Task: estimate the DD-RSH-CAM with spin-orbit coupling result for TlNbO2Cl2 (Amm2).
Answer: calculated lowest direct band-to-band transition energy minus band gap in DD-RSH-CAM 0.16 eV